Computed values

formula & space group & system & method & remark & result & expt. \\
\hline
BaMn$_{2}$As$_{2}$ & I4/mmm, no. 139 & La incorporated on the Ba sublattice (LaBa), 1 out of 5 & r2SCAN meta-GGA & doubtful & density of electronic states g(E) within roughly 0.4 eV on either side of the Fermi level 0.221 states/eV per atom & - \\
HfTiO4 & P21/m & (010) surface, 3.8 Å film & HSEsol & - & theoretical band gap 5.8 eV & HfTiO4 (orthorhombic, Pbcn): optical gap 3.42 eV (film, annealed, indirect allowed transition, XPS Hf:Ti 0.38:0.62, optical absorption) \\
V$_{6}$SnSi & Pm$\bar{3}$, no. 200 & - & PET-OMat-S (machine-learned potential) & - & V/N 14 Å³/atom & - \\
Fe$_{2}$Ni & P$\bar{3}$m1, no. 164 & Cu incorporated on the Ni sublattice (CuNi), 1 out of 9 & GGA-PBEsol & - & a-axis lattice constant 3.967 Å; unit-cell parameter c 2.410 Å; mean dopant–neighbour distance over the 8 closest atoms 2.453 Å; volumetric strain based on volume per atom 0.204 % & - \\
PdPb$_{2}$ & I4/mcm, no. 140 & - & GGA-PBEsol & - & formation energy -0.2 eV/atom & - \\
Ni2SiGe & Pmc21 & (010) surface, 11.3 Å film & GGA-PBE & - & work function Φ 4.3 eV & - \\
HfTaS2Te2 & P2/m & sheet, 1 layer & rev-vdW-DF2 & - & work function Φ 4.7 eV & - \\
CsBC$_{7}$ & Amm2, no. 38 & - & revPBE+D3(BJ) & - & theoretical band gap 0.4 eV & - \\